{"compound": "(0001)-oriented wurtzite AlN between shorted (111)-oriented platinum electrodes", "system": "16 cation planes thick, fcc Pt strained to fit the film, abrupt single-domain model, at the interface that the polarization points toward", "method": "r2SCAN+rVV10", "remark": "not checked against measurements; an electrode reconstructed", "surface density of contacts between the film's Al and the electrode's Pt [per nm²]": 24.0, "closest Al(film)···Pt(electrode) contact [Å]": 2.49, "mean contact distance between the film's aluminum and the electrode's platinum atoms [Å]": 2.73}
{"compound": "(0001)-oriented wurtzite Al0.67Sc0.33N between shorted (111)-oriented platinum electrodes", "system": "8 cation planes thick, ordered alloy with zigzag chains of the rarer cation, fcc Pt strained to fit the film, abrupt single-domain model, with Si in place of all the outermost cations at its top interface, polarized away from the top interface, at the interface that the polarization points toward", "method": "r2SCAN+rVV10", "remark": "not checked against measurements", "surface density of contacts between the film's Al and the electrode's Pt [per nm²]": 7.2, "closest Al(film)···Pt(electrode) contact [Å]": 2.53, "mean contact distance between the film's aluminum and the electrode's platinum atoms [Å]": 2.53, "surface density of contacts between the film's Sc and the electrode's Pt [per nm²]": 14.5, "closest Sc(film)···Pt(electrode) contact [Å]": 2.69, "mean contact distance between the film's scandium and the electrode's platinum atoms [Å]": 3.13}